Computed values

According to r2SCAN+rVV10, Ta5Se11 [Cmcm, orthorhombic] has a magnetic moment of 0.00 μ_B/atom.
According to r2SCAN meta-GGA, GaZr4P2Se4 [P2/m] has a magnetic moment of 0.00 μ_B/atom.
According to r2SCAN meta-GGA, LaY2CoNiZnSi5S [Pmmn, orthorhombic] has a magnetic moment of 0.00 μ_B/atom.
According to r2SCAN0, Sr8Ca7AuO16 [C2/m] has a magnetic moment of 0.03 μ_B/atom.
According to r2SCAN meta-GGA, Cu15Sb4SiTe20 [I-4, tetragonal] has a magnetic moment of 0.00 μ_B/atom.
At the r2SCAN meta-GGA level, HfTiFe2 [P4/mmm] shows a magnetic moment of 0.00 μ_B/atom.
At the r2SCANh level, corundum-type V2O3 [R-3c] (remark: the magnetic order is undecided) shows a magnetic moment of 0.00 μ_B/atom.
According to r2SCAN meta-GGA, K4Bi3SbO12 [R-3] has a magnetic moment of 0.00 μ_B/atom.
According to r2SCANh, Mg11BeSi12SbAs23 [P1, triclinic] has a magnetic moment of 0.00 μ_B/atom.
According to HSE06 hybrid DFT, Ag23InBAs7S32 [Cm] has a magnetic moment of 0.00 μ_B/atom.
According to r2SCAN meta-GGA, PtO [P42/mmc, tetragonal] has a magnetic moment of 0.00 μ_B/atom.
At the DFT-LDA level, Ni4Ga3Ge4 [R3m, rhombohedral] shows a magnetic moment of 0.00 μ_B/atom.
According to r2SCAN+rVV10, SrPd [Fm-3m] has a magnetic moment of 0.00 μ_B/atom.
According to r2SCAN+rVV10, VS [C2/m, monoclinic] has a magnetic moment of 0.00 μ_B/atom.
At the r2SCAN meta-GGA level, Zr3Ti2Si3 [Pnma, orthorhombic] shows a magnetic moment of 0.00 μ_B/atom.
According to r2SCAN meta-GGA, NdMgSi2 [I41/amd, tetragonal] (remark: 4f moments left out) has a magnetic moment of 0.00 μ_B/atom.
At the DFT (PBEsol) level, TaW4 [I4/m] shows a magnetic moment of 0.00 μ_B/atom.
At the r2SCAN+rVV10 level, Ir2SiTe3 [P21, monoclinic] shows a magnetic moment of 0.00 μ_B/atom.
According to r2SCAN meta-GGA, MgHf2TiN4 [P3121] has a magnetic moment of 0.00 μ_B/atom.
At the r2SCAN+U level, MnVO2 [R-3m, rhombohedral] shows a magnetic moment of 0.00 μ_B/atom.
According to HSE06 hybrid DFT, Mg10Ni5Sc4O21 [C2/m, monoclinic] (remark: the magnetic order is undecided) has a magnetic moment of 0.15 μ_B/atom.
At the r2SCAN meta-GGA level, Ta3In [P4/nmm, tetragonal] shows a magnetic moment of 0.00 μ_B/atom.
According to r2SCAN+rVV10, HgScIO6 [P-31c, trigonal] has a magnetic moment of 0.00 μ_B/atom.
According to r2SCAN meta-GGA, Rb3NdSb2O6 [P-3m1, trigonal] (remark: 4f moments left out) has a magnetic moment of 0.00 μ_B/atom.